{"compound": "Ca2Cu3InGa4", "space_group": "P-4m2", "system": "Ga_{Ca}⁰, 30-atom cell, from the pure elements", "method": "PET-MAD-S 1.6 (machine-learned potential)", "E_f [eV]": 2.3}
{"compound": "GaNbO4", "space_group": "Pnc2", "system": "(110) surface, 8.5 Å film", "method": "PBEsol", "conduction band minimum below the vacuum level [eV]": 5.2}